gallium monophosphide, Si_{Ga}-V_{P} associate, charge -1, spin 1/2, about C1 symmetry by r2SCAN on HSE06 geometries (remark: a lower, rearranged state exists) -> spin population summed over all Ga atoms 0.57 electrons, spin population summed over all P atoms 0.38 electrons, spin population summed over all Si atoms 0.05 electrons
gallium mononitride, Mn_{Ga}-Sn_{Ga} associate, charge 0, spin 5/2, about C1 symmetry by HSE06 hybrid DFT -> spin population summed over all Ga atoms 0.10 electrons, spin population summed over all Mn atoms 4.56 electrons, spin population summed over all N atoms 0.33 electrons, spin population summed over all Sn atoms 0.01 electrons
β-gallium sesquioxide (C2/m), In_{Ga}-V_{O} associate, charge +1, spin 1/2, on the Ga site with 4 O at a mean 1.84 Å and the O site with 3 Ga at a mean 1.91 Å, about Cs symmetry by HSE06 hybrid DFT (remark: this charge is never the stable one) -> spin population summed over all Ga atoms 0.17 electrons, spin population summed over all In atoms 0.44 electrons, spin population summed over all O atoms 0.39 electrons